Calculated properties

SrCoSi (P4/nmm) was studied in r²SCAN+rVV10, where its orbital-resolved DOS at E<sub>F</sub> for Sr 4d (eV⁻¹ per Sr atom) equals 0.58, its orbital-resolved DOS at E<sub>F</sub> for Co 3d (eV⁻¹ per Co atom) equals 0.42 and its orbital-resolved DOS at E<sub>F</sub> for Si 3p (eV⁻¹ per Si atom) equals 0.22.
CaPt<sub>2</sub>Ga<sub>5</sub> (Immm) was studied in r2SCAN, where its orbital-resolved DOS at E<sub>F</sub> for Ca 3d (eV⁻¹ per Ca atom) equals 0.17, its orbital-resolved DOS at E<sub>F</sub> for Pt 5d (eV⁻¹ per Pt atom) equals 0.17, its orbital-resolved DOS at E<sub>F</sub> for Ga 4s (eV⁻¹ per Ga atom) equals 0.041 and its orbital-resolved DOS at E<sub>F</sub> for Ga 4p (eV⁻¹ per Ga atom) equals 0.22.
VMo5 (Cmmm) was studied in r2SCAN, where its orbital-resolved DOS at E<sub>F</sub> for V 3d (eV⁻¹ per V atom) equals 0.51 and its orbital-resolved DOS at E<sub>F</sub> for Mo 4d (eV⁻¹ per Mo atom) equals 0.40.
TiFePtGa (F-43m) was studied in r2SCAN, where its orbital-resolved DOS at E<sub>F</sub> for Ti 3d (eV⁻¹ per Ti atom) equals 0.38, its orbital-resolved DOS at E<sub>F</sub> for Fe 3d (eV⁻¹ per Fe atom) equals 0.53, its orbital-resolved DOS at E<sub>F</sub> for Pt 5d (eV⁻¹ per Pt atom) equals 0.15, its orbital-resolved DOS at E<sub>F</sub> for Ga 4s (eV⁻¹ per Ga atom) equals 0.018 and its orbital-resolved DOS at E<sub>F</sub> for Ga 4p (eV⁻¹ per Ga atom) equals 0.14.
Within r2SCAN, Ba4LaTa10O30 (Imm2) is found to have an orbital-resolved DOS at E<sub>F</sub> for Ba 5d (eV⁻¹ per Ba atom) of 0.011, an orbital-resolved DOS at E<sub>F</sub> for La 5d (eV⁻¹ per La atom) of 0.063, an orbital-resolved DOS at E<sub>F</sub> for La 4f (eV⁻¹ per La atom) of 0.044, an orbital-resolved DOS at E<sub>F</sub> for Ta 5d (eV⁻¹ per Ta atom) of 0.40 and an orbital-resolved DOS at E<sub>F</sub> for O 2p (eV⁻¹ per O atom) of 0.010.
HoFe2Si2 (I4/mmm) was studied in r2SCAN, where its orbital-resolved DOS at E<sub>F</sub> for Ho 5d (eV⁻¹ per Ho atom) equals 0.33, its orbital-resolved DOS at E<sub>F</sub> for Fe 3d (eV⁻¹ per Fe atom) equals 0.32 and its orbital-resolved DOS at E<sub>F</sub> for Si 3p (eV⁻¹ per Si atom) equals 0.14.
V<sub>4</sub>W<sub>2</sub>Ga<sub>3</sub>C<sub>3</sub> (C2/c) was studied in r2SCAN, where its orbital-resolved DOS at E<sub>F</sub> for V 3d (eV⁻¹ per V atom) equals 1.02, its orbital-resolved DOS at E<sub>F</sub> for W 5d (eV⁻¹ per W atom) equals 0.57, its orbital-resolved DOS at E<sub>F</sub> for Ga 4s (eV⁻¹ per Ga atom) equals 0.009, its orbital-resolved DOS at E<sub>F</sub> for Ga 4p (eV⁻¹ per Ga atom) equals 0.097 and its orbital-resolved DOS at E<sub>F</sub> for C 2p (eV⁻¹ per C atom) equals 0.044.
Within r²SCAN+rVV10, YSc<sub>2</sub>Sb (Cmcm) is found to have an orbital-resolved DOS at E<sub>F</sub> for Y 4d (eV⁻¹ per Y atom) of 0.85, an orbital-resolved DOS at E<sub>F</sub> for Sc 3d (eV⁻¹ per Sc atom) of 0.58, an orbital-resolved DOS at E<sub>F</sub> for Sb 5s (eV⁻¹ per Sb atom) of 0.004 and an orbital-resolved DOS at E<sub>F</sub> for Sb 5p (eV⁻¹ per Sb atom) of 0.062.
CaNi<sub>2</sub>Al<sub>5</sub> (Immm) was studied in r2SCAN, where its orbital-resolved DOS at E<sub>F</sub> for Ca 3d (eV⁻¹ per Ca atom) equals 0.26, its orbital-resolved DOS at E<sub>F</sub> for Ni 3d (eV⁻¹ per Ni atom) equals 0.32 and its orbital-resolved DOS at E<sub>F</sub> for Al 3p (eV⁻¹ per Al atom) equals 0.27.
Within r2SCAN, Y<sub>3</sub>RhSn<sub>3</sub> (C2/m) is found to have an orbital-resolved DOS at E<sub>F</sub> for Y 4d (eV⁻¹ per Y atom) of 0.78, an orbital-resolved DOS at E<sub>F</sub> for Rh 4d (eV⁻¹ per Rh atom) of 0.52, an orbital-resolved DOS at E<sub>F</sub> for Sn 5s (eV⁻¹ per Sn atom) of 0.018 and an orbital-resolved DOS at E<sub>F</sub> for Sn 5p (eV⁻¹ per Sn atom) of 0.31.
Within r2SCAN, SrAu2 (Imma) is found to have an orbital-resolved DOS at E<sub>F</sub> for Sr 4d (eV⁻¹ per Sr atom) of 0.30 and an orbital-resolved DOS at E<sub>F</sub> for Au 5d (eV⁻¹ per Au atom) of 0.042.
YInGaSn (Pmmm) was studied in r2SCAN, where its orbital-resolved DOS at E<sub>F</sub> for Sn 5p (eV⁻¹ per Sn atom) equals 0.29.
Within r2SCAN, FePtP (P4/nmm) is found to have an orbital-resolved DOS at E<sub>F</sub> for Fe 3d (eV⁻¹ per Fe atom) of 0.90, an orbital-resolved DOS at E<sub>F</sub> for Pt 5d (eV⁻¹ per Pt atom) of 0.17 and an orbital-resolved DOS at E<sub>F</sub> for P 3p (eV⁻¹ per P atom) of 0.073.
HfCo4Pd (F-43m) was studied in r2SCAN, where its orbital-resolved DOS at E<sub>F</sub> for Hf 5d (eV⁻¹ per Hf atom) equals 0.70, its orbital-resolved DOS at E<sub>F</sub> for Co 3d (eV⁻¹ per Co atom) equals 1.17 and its orbital-resolved DOS at E<sub>F</sub> for Pd 4d (eV⁻¹ per Pd atom) equals 0.49.
Ce3Ni4Si4 (Immm) was studied in r2SCAN, where its orbital-resolved DOS at E<sub>F</sub> for Ce 5d (eV⁻¹ per Ce atom) equals 0.66, its orbital-resolved DOS at E<sub>F</sub> for Ce 4f (eV⁻¹ per Ce atom) equals 1.37, its orbital-resolved DOS at E<sub>F</sub> for Ni 3d (eV⁻¹ per Ni atom) equals 0.51 and its orbital-resolved DOS at E<sub>F</sub> for Si 3p (eV⁻¹ per Si atom) equals 0.31.
CaPd<sub>5</sub>Ga<sub>2</sub> (Immm) was studied in r2SCAN, where its orbital-resolved DOS at E<sub>F</sub> for Ca 3d (eV⁻¹ per Ca atom) equals 0.17, its orbital-resolved DOS at E<sub>F</sub> for Pd 4d (eV⁻¹ per Pd atom) equals 0.15, its orbital-resolved DOS at E<sub>F</sub> for Ga 4s (eV⁻¹ per Ga atom) equals 0.075 and its orbital-resolved DOS at E<sub>F</sub> for Ga 4p (eV⁻¹ per Ga atom) equals 0.31.
Ca<sub>4</sub>Zn<sub>3</sub> (R-3m) was studied in r2SCAN, where its orbital-resolved DOS at E<sub>F</sub> for Ca 3d (eV⁻¹ per Ca atom) equals 0.49 and its orbital-resolved DOS at E<sub>F</sub> for Zn 3d (eV⁻¹ per Zn atom) equals 0.004.
Within r2SCAN, Ca<sub>2</sub>ReN<sub>3</sub> (C2/c) is found to have an orbital-resolved DOS at E<sub>F</sub> for Ca 3d (eV⁻¹ per Ca atom) of 0.059, an orbital-resolved DOS at E<sub>F</sub> for Re 5d (eV⁻¹ per Re atom) of 0.26 and an orbital-resolved DOS at E<sub>F</sub> for N 2p (eV⁻¹ per N atom) of 0.055.
Y8C3Se3S (R-3m) was studied in r2SCAN, where its orbital-resolved DOS at E<sub>F</sub> for Y 4d (eV⁻¹ per Y atom) equals 0.52, its orbital-resolved DOS at E<sub>F</sub> for C 2p (eV⁻¹ per C atom) equals 0.091, its orbital-resolved DOS at E<sub>F</sub> for Se 4p (eV⁻¹ per Se atom) equals 0.050 and its orbital-resolved DOS at E<sub>F</sub> for S 3p (eV⁻¹ per S atom) equals 0.010.
Within r2SCAN, KRu2O6 (P-31m) is found to have an orbital-resolved DOS at E<sub>F</sub> for Ru 4d (eV⁻¹ per Ru atom) of 0.41 and an orbital-resolved DOS at E<sub>F</sub> for O 2p (eV⁻¹ per O atom) of 0.14.
Within r2SCAN, Sr<sub>2</sub>AuNpS<sub>5</sub> (Cmc2<sub>1</sub>) is found to have an orbital-resolved DOS at E<sub>F</sub> for Sr 4d (eV⁻¹ per Sr atom) of 0.032, an orbital-resolved DOS at E<sub>F</sub> for Au 5d (eV⁻¹ per Au atom) of 0.41, an orbital-resolved DOS at E<sub>F</sub> for Np 6d (eV⁻¹ per Np atom) of 0.040, an orbital-resolved DOS at E<sub>F</sub> for Np 5f (eV⁻¹ per Np atom) of 0.22 and an orbital-resolved DOS at E<sub>F</sub> for S 3p (eV⁻¹ per S atom) of 0.25.
Within r2SCAN, ScCu<sub>2</sub>Al<sub>2</sub> (I4/mmm) is found to have an orbital-resolved DOS at E<sub>F</sub> for Sc 3d (eV⁻¹ per Sc atom) of 0.93, an orbital-resolved DOS at E<sub>F</sub> for Cu 3d (eV⁻¹ per Cu atom) of 0.10 and an orbital-resolved DOS at E<sub>F</sub> for Al 3p (eV⁻¹ per Al atom) of 0.41.
La2Pd15Au2 (R-3m) was studied in r2SCAN, where its orbital-resolved DOS at E<sub>F</sub> for La 5d (eV⁻¹ per La atom) equals 0.25, its orbital-resolved DOS at E<sub>F</sub> for La 4f (eV⁻¹ per La atom) equals 0.025, its orbital-resolved DOS at E<sub>F</sub> for Pd 4d (eV⁻¹ per Pd atom) equals 1.12 and its orbital-resolved DOS at E<sub>F</sub> for Au 5d (eV⁻¹ per Au atom) equals 0.14.
Within r2SCAN, RhIn<sub>5</sub> (Pmma) is found to have an orbital-resolved DOS at E<sub>F</sub> for Rh 4d (eV⁻¹ per Rh atom) of 0.34, an orbital-resolved DOS at E<sub>F</sub> for In 5s (eV⁻¹ per In atom) of 0.084 and an orbital-resolved DOS at E<sub>F</sub> for In 5p (eV⁻¹ per In atom) of 0.24.